First-principles data

AlBiO3 (R-3) (+2.4% biaxial strain in the (0001) plane, other dimensions held) was studied in MACE-MPA-0+D3(BJ) (machine-learned potential) (remark: without LO-TO splitting), where its top zone-centre optical mode equals 631 cm^-1.
Within DFT-PBE, vanadium monohydride (Fm3̄m) (constrained to the CoH lattice) (remark: without LO-TO splitting) is found to have a top zone-centre optical mode of 1335 cm^-1.